First-principles data

We ran r2SCAN meta-GGA on AgH2PS4 (P1, No. 1) and found that its mean Bader charge on silver atoms is 0.46 e, its mean Bader charge on phosphorus atoms is 1.74 e, its mean Bader charge on hydrogen atoms is 0.05 e and its mean Bader charge on sulfur atoms is -0.57 e.
We ran r2SCAN meta-GGA on Rb3Dy2ErO6 (C2/m) and found that its mean Bader charge on rubidium atoms is 0.81 e, its mean Bader charge on dysprosium atoms is 2.12 e, its mean Bader charge on erbium atoms is 2.13 e and its mean Bader charge on oxygen atoms is -1.46 e.
When H5K3Mg (I4/mcm, No. 140) is calculated with r2SCAN meta-GGA, the mean Bader charge on potassium atoms is 0.80 e, the mean Bader charge on magnesium atoms is 1.60 e and the mean Bader charge on hydrogen atoms is -0.80 e.
We ran r2SCAN meta-GGA on Ca3Ga2Ir (Pnma, No. 62) and found that its mean Bader charge on calcium atoms is 1.34 e, its mean Bader charge on iridium atoms is -1.95 e and its mean Bader charge on gallium atoms is -1.03 e.
We ran r2SCAN meta-GGA on Nb2VW (P4/mmm, No. 123) and found that its mean Bader charge on niobium atoms is 0.36 e, its mean Bader charge on vanadium atoms is 0.34 e and its mean Bader charge on tungsten atoms is -1.06 e.
When Fe2In9Sr (P6/mmm, No. 191) is calculated with r2SCAN meta-GGA, the mean Bader charge on strontium atoms is 1.41 e, the mean Bader charge on iron atoms is -0.21 e and the mean Bader charge on indium atoms is -0.11 e.
When MoRh4Zr5 (P4/mmm, No. 123) is calculated with r2SCAN meta-GGA, the mean Bader charge on zirconium atoms is 1.47 e, the mean Bader charge on molybdenum atoms is -1.15 e and the mean Bader charge on rhodium atoms is -1.55 e.
When C9H15BN8 (P-1, No. 2) is calculated with r²SCAN+rVV10, the mean Bader charge on carbon atoms is 0.73 e, the mean Bader charge on hydrogen atoms is 0.02 e, the mean Bader charge on boron atoms is 2.07 e and the mean Bader charge on nitrogen atoms is -1.11 e.
When Eu2H7Rh (C2/c, No. 15) is calculated with r2SCAN meta-GGA, the mean Bader charge on europium atoms is 1.52 e, the mean Bader charge on rhodium atoms is 0.09 e and the mean Bader charge on hydrogen atoms is -0.45 e.
We ran r2SCAN meta-GGA on Yb2Pd6In13 (C2/m) and found that its mean Bader charge on ytterbium atoms is 1.37 e, its mean Bader charge on palladium atoms is -0.90 e and its mean Bader charge on indium atoms is 0.21 e.
We ran r2SCAN meta-GGA on SrTc2F11 (I4/mcm) and found that its mean Bader charge on strontium atoms is 1.79 e, its mean Bader charge on technetium atoms is 2.59 e and its mean Bader charge on fluorine atoms is -0.63 e.
We ran r2SCAN meta-GGA on B2BaBe2F2O6Zn (P-3, No. 147) and found that its mean Bader charge on barium atoms is 1.71 e, its mean Bader charge on zinc atoms is 1.42 e, its mean Bader charge on beryllium atoms is 1.77 e, its mean Bader charge on boron atoms is 2.42 e, its mean Bader charge on oxygen atoms is -1.62 e and its mean Bader charge on fluorine atoms is -0.89 e.
When BIrPd (P21/m, No. 11) is calculated with r2SCAN meta-GGA, the mean Bader charge on iridium atoms is -0.29 e, the mean Bader charge on palladium atoms is -0.01 e and the mean Bader charge on boron atoms is 0.31 e.
We ran r²SCAN+rVV10 on Ac2Na3Te6U (C2/m, No. 12) and found that its mean Bader charge on sodium atoms is 0.86 e, its mean Bader charge on actinium atoms is 1.90 e, its mean Bader charge on uranium atoms is 1.73 e and its mean Bader charge on tellurium atoms is -1.35 e.
When B2Fe5Ti2V (P4/mbm, No. 127) is calculated with r2SCAN meta-GGA, the mean Bader charge on titanium atoms is 1.47 e, the mean Bader charge on vanadium atoms is 0.90 e, the mean Bader charge on iron atoms is -0.48 e and the mean Bader charge on boron atoms is -0.72 e.
When MoNi2Pt2 (C2/m) is calculated with r2SCAN meta-GGA, the mean Bader charge on molybdenum atoms is 1.08 e, the mean Bader charge on nickel atoms is 0.08 e and the mean Bader charge on platinum atoms is -0.62 e.
We ran r2SCAN meta-GGA on FeN4Ti6 (Cmcm, No. 63) and found that its mean Bader charge on iron atoms is -1.97 e, its mean Bader charge on titanium atoms is 1.55 e and its mean Bader charge on nitrogen atoms is -1.83 e.
We ran r²SCAN+rVV10 on Rb2AgPbCl6 (P21/c) and found that its mean Bader charge on rubidium atoms is 0.88 e, its mean Bader charge on silver atoms is 0.75 e, its mean Bader charge on lead atoms is 1.40 e and its mean Bader charge on chlorine atoms is -0.65 e.
We ran r2SCAN meta-GGA on Ba3Ge4In2Zn2 (P-3m1, No. 164) and found that its mean Bader charge on barium atoms is 1.27 e, its mean Bader charge on zinc atoms is -0.08 e, its mean Bader charge on indium atoms is 0.36 e and its mean Bader charge on germanium atoms is -1.09 e.
When Ga5RhRu4 (P4/mmm, No. 123) is calculated with r2SCAN meta-GGA, the mean Bader charge on ruthenium atoms is -0.58 e, the mean Bader charge on rhodium atoms is -0.65 e and the mean Bader charge on gallium atoms is 0.59 e.
When Hg2IrO6Rb2 (P-1, No. 2) is calculated with r2SCAN meta-GGA, the mean Bader charge on rubidium atoms is 0.87 e, the mean Bader charge on mercury atoms is 0.94 e, the mean Bader charge on iridium atoms is 2.21 e and the mean Bader charge on oxygen atoms is -0.97 e.
When FeIr5 (Cmmm) is calculated with r2SCAN meta-GGA, the mean Bader charge on iron atoms is 0.88 e and the mean Bader charge on iridium atoms is -0.18 e.
When BaP4Pd2 (I4/mmm, No. 139) is calculated with r2SCAN meta-GGA, the mean Bader charge on barium atoms is 1.40 e, the mean Bader charge on palladium atoms is -0.22 e and the mean Bader charge on phosphorus atoms is -0.24 e.
When Fr2TaOCl5 (I4mm) is calculated with r²SCAN+rVV10, the mean Bader charge on francium atoms is 0.90 e, the mean Bader charge on tantalum atoms is 2.65 e, the mean Bader charge on oxygen atoms is -1.01 e and the mean Bader charge on chlorine atoms is -0.69 e.